First-principles data

| Crystal | Symmetry | Method | Result |
|---|---|---|---|
| Li7SbAs4 | C2/c | r²SCAN | field gradient Vzz (Sb) 0.82 ×10²¹ V/m²; field gradient's asymmetry (Sb) 0.19; quadrupole coupling size (Sb) 10.8 MHz; highest NQR line (Sb) 3.22 MHz |
| La3IrPt2Sn3 | P-62m | r²SCAN | field gradient Vzz (La) -5.88 ×10²¹ V/m²; field gradient's asymmetry (La) 0.90; quadrupole coupling size (La) 29.3 MHz; highest NQR line (La) 5.73 MHz; field gradient Vzz (Sn) -10.1 ×10²¹ V/m²; field gradient's asymmetry (Sn) 0.61 |
| La4Rh7As6 | Im-3m | r²SCAN | field gradient Vzz (La) 15.9 ×10²¹ V/m²; field gradient's asymmetry (La) 0.00; quadrupole coupling size (La) 79.1 MHz; highest NQR line (La) 16.9 MHz; field gradient Vzz (As) 8.14 ×10²¹ V/m²; field gradient's asymmetry (As) 0.00 |
| PtAu8Zn2 | C2/m | r²SCAN | field gradient Vzz (Zn) 1.74 ×10²¹ V/m²; field gradient's asymmetry (Zn) 0.70; quadrupole coupling size (Zn) 5.13 MHz; highest NQR line (Zn) 1.43 MHz |
| Rb3Pu2TiSe6 | C2/m | r²SCAN+rVV10 | field gradient Vzz (Ti) 6.54 ×10²¹ V/m²; field gradient's asymmetry (Ti) 0.25; quadrupole coupling size (Ti) 39.0 MHz; highest NQR line (Ti) 8.31 MHz |
| La3O4Te | P4/mmm | r²SCAN | field gradient Vzz (O) -1.03 ×10²¹ V/m²; field gradient's asymmetry (O) 0.56; quadrupole coupling size (O) 0.639 MHz; highest NQR line (O) 0.182 MHz; field gradient Vzz (Te) -54.1 ×10²¹ V/m²; field gradient's asymmetry (Te) 0.00 |
| Ca6PN2 | C2/m | r²SCAN | field gradient Vzz (P) 2.73 ×10²¹ V/m²; field gradient's asymmetry (P) 0.39; field gradient Vzz (N) -1.03 ×10²¹ V/m²; field gradient's asymmetry (N) 0.83; quadrupole coupling size (N) 0.510 MHz; highest NQR line (N) 0.488 MHz |
| TiRhSi | Pnma | r²SCAN | field gradient Vzz (Ti) -1.69 ×10²¹ V/m²; field gradient's asymmetry (Ti) 0.23; quadrupole coupling size (Ti) 10.1 MHz; highest NQR line (Ti) 2.15 MHz; field gradient Vzz (Rh) -2.38 ×10²¹ V/m²; field gradient's asymmetry (Rh) 0.68 |
| LiYb2Fe2N3 | C2/c | r²SCAN | field gradient Vzz (Li) -0.33 ×10²¹ V/m²; field gradient's asymmetry (Li) 0.18; quadrupole coupling size (Li) 0.316 MHz; highest NQR line (Li) 0.159 MHz; field gradient Vzz (Fe) 8.28 ×10²¹ V/m²; field gradient's asymmetry (Fe) 0.72 |
| YbBe13 | Fm-3c | r²SCAN | field gradient Vzz (Yb) 0.00 ×10²¹ V/m² |
| LaCrSnO6 | P-31c | r²SCAN+U | field gradient Vzz (La) -2.35 ×10²¹ V/m²; field gradient's asymmetry (La) 0.00; quadrupole coupling size (La) 11.7 MHz; highest NQR line (La) 2.51 MHz; field gradient Vzz (Cr) -10.5 ×10²¹ V/m²; field gradient's asymmetry (Cr) 0.00 |
| CaRuRhSi2 | I-4m2 | r²SCAN | field gradient Vzz (Ca) -2.85 ×10²¹ V/m²; field gradient's asymmetry (Ca) 0.00; quadrupole coupling size (Ca) 2.81 MHz; highest NQR line (Ca) 0.603 MHz; field gradient Vzz (Ru) 3.71 ×10²¹ V/m²; field gradient's asymmetry (Ru) 0.00 |